formula, system, theory, remark, result
reaction Al(CH3CH(CH2)CH3)(Me-amd)* → Al(Me-amd)* + CH3CH(CH2)CH3* on Al-terminated Ni2Al3(10-11), "Me-amd: N,N'-dimethylacetamidinate", r²SCAN+rVV10//rev-vdW-DF2, this method puts whole depositions too far uphill, "reaction energy E_rxn, non-interacting separate adsorbates 0.26 eV"
LaAlO3 (amorphous), "reaction La-O + HBr → La-Br + H-O of one molecule with one La-O bond, average of 3 typical bonds", rev-vdW-DF2 on r²SCAN+rVV10 geometries, the same calculation in r2SCAN+rVV10 missed its lab check on reaction energies; a learned potential made the glass; the search is unsure in glasses with a metal; at some sites the attacked bond doesn't fully break; at some sites it includes a lasting rearrangement of the glass, "energy change on reaction, starting from the free gas and the gas-free glass (negative when favoured) 0.68 eV"
amorphous SiO2 (densified), "reaction Si-O + HCl → Si-Cl + H-O of one molecule with one Si-O bond, lowest among the bonds of this kind examined", PBE0-D3(BJ) on r²SCAN+rVV10 geometries, the same calculation in r2SCAN+rVV10 missed its lab check on reaction energies; the glass is a bond-switching model, "energy change on reaction, starting from the free gas and the gas-free glass (negative when favoured) -0.33 eV"
reaction NH3* + F* → NH2* + HF* on Ni/Si-terminated NiSi(010) (axes b < a < c), -, rev-vdW-DF2, not checked against measurements, "reaction energy E_rxn, non-interacting separate adsorbates 1.51 eV"
reaction HfH(cyclo[CCHCHCHCH])(NH)Cl* → Hf(cyclo[CCHCHCHCH])(NH)Cl* + H* on Hf/N-terminated HfN(100), -, rev-vdW-DF2, this method puts whole depositions too far uphill, "reaction energy E_rxn, non-interacting separate adsorbates 0.33 eV"
"Ti5Si3(0001), Si/Ti-terminated: cyclo[CH(SiCl2)CHCHCHCH]* → cyclo[CH(SiCl)CHCHCHCH]* + Cl*", -, rev-vdW-DF2, not checked against measurements; the program warned about an electronic state, "reaction energy E_rxn, non-interacting separate adsorbates -1.09 eV"
amorphous Hf2Si2O5N2, "reaction Hf-O + H2 → Hf-H + H-O of one molecule with one Hf-O bond, at one 2.11 Å bond picked as typical, with the attacked Hf bonded to 4 O and 2 N, and the leaving O to 1 Si and 2 Hf at angles of 97° and 100° to the bond", r²SCAN on r²SCAN+rVV10 geometries, the same calculation in r2SCAN+rVV10 missed its lab check on reaction energies; a learned potential made the glass; other bonds change too; the search is unsure in glasses with a metal; the search may have missed a lower form, "energy change on reaction, starting from the free gas and the gas-free glass (negative when favoured) 2.51 eV"
dissociation step *CH2CH(CH)O → *CH2CHO + *CH on the (111) facet of Pt, -, rev-vdW-DF2, not checked against measurements, "reaction energy E_rxn, non-interacting separate adsorbates -1.22 eV"
elementary step N2H4* → NH2NH* + H* on the Ru(0001) surface precovered by 3.1 Me-amd nm⁻², "1.59 nm² cell, Me-amd: N,N'-dimethylacetamidinate", optB88-vdW//rev-vdW-DF2, not checked against measurements, "reaction energy E_rxn, non-interacting separate adsorbates -0.75 eV"
hydroxyl-terminated hexagonal La2O3(0001) with a surface OH density of 10.0 nm⁻², "reaction OH* + AcOH → OAc* + H2O (surface group's replacement), in-plane supercell area 1.20 nm²", HSE06-D3(BJ)//r²SCAN+rVV10, not checked against measurements, "energy change from the separated reactants to the separated products, at the energetically preferred site found -1.01 eV"
the reaction CH3CHCHC* → CH3CCHC* + H* on Al/Cu-terminated θ-CuAl2(101), -, rev-vdW-DF2, not checked against measurements, "reaction energy E_rxn, non-interacting separate adsorbates 0.02 eV"
reaction Al(EtCp)(CH3)* → Al(EtCp)* + CH3* on Al/Ru-terminated RuAl(110), -, RPBE//rev-vdW-DF2, "this method puts whole depositions too far uphill; an adsorbate's ring lies on the surface, and has nearly left its metal", "reaction energy E_rxn, non-interacting separate adsorbates -0.23 eV"
(10-10) surface of AlN with one OH bonded to each outermost aluminum atom and one H to each outermost nitrogen atom, "etch step *Al + *OH + HI(g) → *Al-I + H2O(g) (HI turning OH into H2O), A_cell = 0.93 nm²", RPBE//r²SCAN+rVV10, "not checked against measurements; the surface is metastable, as it has a lower form", "energy of reaction for infinitely separated reactants and products 0.15 eV; rxn energy (sep. reactants → sep. products, best site found) 0.15 eV"
elementary step N2H4* → 2 NH2* on an Rh(111) slab with 1.9 EtCp/nm² precoverage, slab cell with a surface area of 1.57 nm², optB88-vdW//rev-vdW-DF2, not checked against measurements, "reaction energy E_rxn, non-interacting separate adsorbates -1.24 eV"
bimolecular surface step from Al(N(CH3)2)2* + Ti(CH3)Cl3* to Al(N(CH3)2)2Cl* + Ti(CH3)Cl2* on Al3Ti(110) terminated by Al atoms, -, optB88-vdW//rev-vdW-DF2, this method puts whole depositions too far uphill, "reaction energy E_rxn, non-interacting separate adsorbates 0.02 eV"
"otherwise uncovered Si0.5Ge0.5(001)-2×1, commensurate with the silicon lattice at −2.0% strain", "reaction BCl* → B* + Cl* (decomposition of an adsorbed fragment; the group's Cl moves to a surface Si atom that is two bonds from its site) bridging the two atoms of one dimer (Si and Si), in-plane supercell area 2.36 nm²", HSE06-D3(BJ)//r²SCAN+rVV10, not checked against measurements; one random arrangement of the alloy, reaction energy ΔE 0.47 eV